Simulation summary

With PBEsol, we obtain for NiAg (space group P63/mmc) (remark: doubtful) a total magnetic moment per atom of 0.10 μB/atom.

Calculations on Al3 As1 Sb2 (space group #44) (biaxially strained by -2% in the (001) plane) with PET-MAD-S 1.6 (machine-learned potential) yield an E_strained − E_unstrained of 5.889 meV/atom and an average in-plane normal stress (+ tensile, − compressive) of -1.770 GPa.